Simulation summary

L10 PdPt [P4/mmm]
functional: WC
ΔE_mix vs. Fm-3m Pt and Fm-3m Pd: -31.27 meV atom⁻¹